Simulation summary

r2SCAN+rVV10 gives the hexagonal ZrB2(10-11)/fcc Au(100) interface an interfacial work of separation of 3.03 J/m^2, a shortest film–substrate distance of 2.15 angstrom and a contact potential difference Φ(film) − Φ(substrate) of -0.974 eV.
r2SCAN+rVV10 predicts that Ibam V6Si5(011) on P42/mnm Ti2N(110) has an interfacial work of separation of 4.30 J/m^2, a shortest film–substrate distance of 2.46 angstrom and a contact potential difference Φ(film) − Φ(substrate) of 1.11 eV.
r2SCAN+rVV10 gives the orthorhombic KNbO3(100)/cubic Si(110) interface, coincidence cell 3 an interfacial work of separation of 1.16 J/m^2, a shortest film–substrate distance of 1.66 angstrom and a dipole potential step across the interface of -2.90 eV.
r2SCAN+rVV10 gives Nb(110) in contact with Al-terminated LiAlO2(101) (remark: this method failed a lab check: a work of adhesion's change between two substrates) an interfacial work of separation of 2.09 J/m^2, a work of adhesion W_ad (at most 2γ_metal) of 2.09 J/m^2 and a contact angle (CA) of 98.9 degrees.